DFT results

formula, system, theory, remark, log10 of the reaction rate per free site in s⁻¹ from the gas at 1 Torr and 200 °C, log10 of the reaction rate per free site in s⁻¹ from the gas at 1 Torr and 300 °C, log10 of the reaction rate per free site in s⁻¹ from the gas at 1 Torr and 400 °C, "log k (base 10, s⁻¹) referenced to the adsorbed state, T = 100 °C", "log k (base 10, s⁻¹) referenced to the adsorbed state, T = 200 °C", "log k (base 10, s⁻¹) referenced to the adsorbed state, T = 300 °C"
"silanol-terminated SiO2(101) in the α-cristobalite structure, αOH = 4.9 OH/nm² (single silanols only)", "reaction O-HfCl3* + MeOH → O-HfCl2(OMe)* + HCl (co-reactant's ligand exchange; following O-H* + HfCl4 → O-HfCl3* + HCl; the grafted Hf is bonded to one O and one OH of the surface), 1.63 nm² cell", transition-state theory on RPBE//r²SCAN+rVV10, r2SCAN+rVV10 missed its lab check on barriers; the products lie above the transition state, -3.5, -2.8, -2.2, 2.1, 4.3, 5.8